Task: estimate the LC-ωPBE result for orthorhombic Ag₂HgSiTe₄ [Pmn2₁].
Answer: calculated Eg 5.15 eV

Task: estimate the PBEsol result for monoclinic C₂NY₂Zr [C2/m].
Answer: calculated Eg 0.00 eV

Task: estimate the PBE0 result for monoclinic In₂O₃ [C2/m] (uniaxial [100] strain of +3%).
Answer: calculated Eg 2.93 eV
As measured, unstrained In2O3 (bixbyite, Ia-3) has an optical gap of 3.71 eV.

Q: What does DD-r2SCANH give for cubic AsLiZn [F4̄3m] (same cell size and shape as LiZnP)?
A: The calculated Eg is 1.64 eV.
Experiment gives unstrained AsLiZn (F-43m) a band gap of 1.51 eV.